DFT results

Crystal & System & Functional & Remark & O IAO charge (ground state) [e] \\
\hline
HfSiO$_{4}$ on (001) silicon & O atom (bonded to 1 Si at 1.61 Å and 1 Hf at 1.98 Å with an angle of 148°; 5.4 Å into the amorphous HfSiO4 from the interface) in a stack & DFT-HSE06 & one small model of the interface & -0.86 \\
SiO2 on Si(001) under 1.5% biaxial tension & O atom (bonded to 2 Si at 1.61 to 1.62 Å with an angle of 157°; 4.6 Å into the amorphous SiO2 from the interface) in a stack & DFT-HSE06 & one small model of the interface & -0.92 \\